Computed values

formula	space group	method	result
cesium chromium tin selenide CsCrSnSe4	#6	r2SCAN+rVV10	average spin moment per Cr atom including induced moments 3 μ_B
strontium nickel rhodium oxide Sr2NiRhO6	#14	r2SCAN+U	average spin moment per Ni atom including induced moments 2 μ_B; average spin moment per Rh atom including induced moments 3 μ_B